We ran r2SCAN on VZn (space group Cmme, No. 67) and found that its calculated density is 7.15 g/cm3, its decomposition energy (negative if stable) is 23 meV per atom, its crystal binding energy relative to isolated atoms is 3.12 eV per atom and its density of states at the Fermi energy is 0.49 per eV per atom.
We ran r2SCAN on Nb4CuGe3 (space group I4/mcm, No. 140) and found that its calculated density is 8.53 g/cm3, its decomposition energy (negative if stable) is 33 meV per atom, its crystal binding energy relative to isolated atoms is 5.59 eV per atom and its density of states at the Fermi energy is 0.42 per eV per atom.